With GGA-PBEsol, we obtain for CsRb2KI4 (space group Cmmm) a hole mass (harmonic mean over directions) of 1.067 m_e, a shear modulus (Hill average) of 5.21 GPa, a Young's modulus (Hill average) of 13.49 GPa, a highest zone-centre vibration of the computed cell of 103.5 cm⁻¹, an energy of mixing from Rb3KI4 and Cs3KI4 in the Cmmm structure of -1.202 meV/atom and a Poisson's ratio (Hill average) of 0.295.
Calculations on CaB2TiO6 (space group R-3c) with GGA-PBEsol (remark: without LO-TO splitting) yield a highest zone-center phonon frequency of 1216 cm-1.
Calculations on Al6PAs2Sb3 (space group P3m1) (-1.5% (0001) biaxial strain) with SCAN+rVV10 yield an energy relative to the unstrained cell of 5.568 meV/atom and a mean in-plane stress, positive in tension of -2.351 GPa.
Calculations on InAl3N4 (space group R3m) (+3.6% biaxial strain in the (0001) plane) with GGA-PBEsol yield a computed band gap of 1.36 eV.
Calculations on CuSiSbS (space group R3m) with r2SCAN meta-GGA yield a density of 4.658 g/cm³, a mean distance to the nearest neighbour of 2.293 Å, a lattice constant a of 3.961 Å, a lattice constant c of 19.32 Å and a mean distance from the Sb site to its 4 nearest neighbours of 2.584 Å.
Calculations on molybdenum(VI) sulfide (space group Imma) (+2% (001) biaxial strain) with r2SCAN+SOC yield a density of states within about 0.2 eV of the Fermi level of 0.631 states/eV per atom, an energy relative to the unstrained cell of 8.798 meV/atom and a mean in-plane stress, positive in tension of 3.727 GPa.
Calculations on Ca2La4Sn2CN (space group I4/mmm) with r2SCAN meta-GGA yield a density of states within about 0.2 eV of the Fermi level of 0.314 states/eV per atom.
With SCAN+rVV10, we obtain for MgYAg2 (space group Fm-3m) a volume of 20.5 Å³/atom.
With r2SCAN meta-GGA, we obtain for Mo2InC (space group P-6m2) a formation energy of 0.08 eV/atom.
Calculations on SiSbTe3 (space group R-3) with DFT-LDA yield a hole mass (harmonic mean over directions) of 0.264 m_e.
Calculations on W2CuNi (space group P4/mmm) with HSE06 hybrid DFT yield a formation energy of 0.40 eV/atom.
Calculations on Ta2WNbC2 (space group Pm) with r2SCAN meta-GGA yield a volume of 13.5 Å³/atom.
Calculations on Ni2In-type MnCoGe with HSE06 hybrid DFT yield a volume of 13.3 Å³/atom.
With rev-vdW-DF2, we obtain for TaZnGa2 (space group P4/mmm) a density of states within about 0.2 eV of the Fermi level of 0.500 states/eV per atom and a mean Fermi velocity of 6.243 10⁵ m/s.
With r2SCAN meta-GGA, we obtain for YGa3N4 (space group I-42m) (using the InGa3N4 cell parameters) a static dielectric constant of 11.0.
Calculations on RbLiAg2Te2 (space group P-3m1) with B1WC yield a volume of 26.9 Å³/atom.